{"formula": "CoIr", "sg": "Pnma", "xc": "r2SCAN meta-GGA", "atomic volume [A^3/atom]": 12.6}
{"formula": "Ag2ScRuO5", "sg": "I4mm", "xc": "r2SCAN meta-GGA", "formation energy [eV atom⁻¹]": -1.27}
{"formula": "1T-vanadium disulfide", "case": "(0001) surface", "xc": "r²SCAN+D4", "surface energy [J/m²]": 0.17}
{"formula": "TcAs3", "sg": "Pnma", "case": "(201) surface", "xc": "r2SCAN meta-GGA", "surface energy [J/m²]": 1.07}